Compound	Symmetry	System	Method	Remark	Result
FeCu3Co4Mn4Ni4	I4mm, tetragonal	at 2.5 GPa	GGA-PBE	-	density of states within about 0.4 eV of the Fermi level 0.933 states/eV per atom; spin polarisation near the Fermi level 6.85 %; largest spin moment on one atom 2.793 μB
SnPbGe2	Cm, monoclinic	-	r2SCAN+D3(BJ)	-	density of states within about 0.4 eV of the Fermi level 0.092 states/eV per atom
ordered Hf0.5Ti0.5TaSi4	Pm, monoclinic	-3.6% biaxial strain in the (001) plane, other dimensions held	GGA-PBE	-	density of states within about 0.4 eV of the Fermi level 0.386 states/eV per atom; energy relative to the unstrained cell 53.77 meV/atom; mean in-plane stress, positive in tension -17.23 GPa
α-pentatantalum trisilicide	-	-0.5% biaxial strain in the (110) plane	GGA-PBE	-	density of states within about 0.4 eV of the Fermi level 0.363 states/eV per atom
HfWC2	Fd-3m	-	PW91	-	density of states within about 0.4 eV of the Fermi level 0.334 states/eV per atom
Pt3Ni4Ge3Si	P3m1	+1.6% biaxial strain in the (0001) plane	r2SCAN+rVV10	-	density of states within about 0.4 eV of the Fermi level 0.424 states/eV per atom
Ru2Cl3Br3	Pm	+1% biaxial strain in the (001) plane, other dimensions held	PBE+D3(BJ)	doubtful	density of states within about 0.4 eV of the Fermi level 0.607 states/eV per atom
Fe3Co4PtPd4	Pmm2, orthorhombic	-2.25% biaxial strain in the (010) plane, other dimensions held	vdW-DF2	-	density of states within about 0.4 eV of the Fermi level 0.765 states/eV per atom; spin polarisation near the Fermi level -55.77 %; largest spin moment on one atom 2.879 μB
NbW2MoS8	Pmm2, orthorhombic	+2% biaxial strain in the (010) plane, other dimensions held	PBE+D3(BJ)	-	density of states within about 0.4 eV of the Fermi level 0.223 states/eV per atom; energy relative to the unstrained cell 11.69 meV/atom; mean in-plane stress, positive in tension 5.183 GPa
MoReS4	P-3m1, trigonal	-	PBE+D3(BJ)	-	density of states within about 0.4 eV of the Fermi level 0.462 states/eV per atom
spinel cobalt(II,III) sulfide	-	+1.5% biaxial strain in the (110) plane	GGA-PBE	-	density of states within about 0.4 eV of the Fermi level 0.686 states/eV per atom; energy relative to the unstrained cell 3.855 meV/atom; mean in-plane stress, positive in tension 3.009 GPa
RuIr2TaO8	Cmm2, orthorhombic	-	GGA-PBE	-	density of states within about 0.4 eV of the Fermi level 0.412 states/eV per atom; spin polarisation near the Fermi level -4.44 %; largest spin moment on one atom 0.472 μB
ordered Ta0.25Nb0.75Se2	P3m1, trigonal	-	PBE+D3(BJ)	doubtful	density of states within about 0.4 eV of the Fermi level 0.692 states/eV per atom
Mg10AlAs	Amm2, orthorhombic	-	r2SCAN+rVV10	-	density of states within about 0.4 eV of the Fermi level 0.359 states/eV per atom
VMo3Se8	Imm2, orthorhombic	-	LDA	-	density of states within about 0.4 eV of the Fermi level 0.360 states/eV per atom
TaVN2	P3m1, trigonal	-3% uniaxial strain along [0001]	r²SCAN	-	density of states within about 0.4 eV of the Fermi level 0.527 states/eV per atom; uniaxial stress, positive in tension -18.91 GPa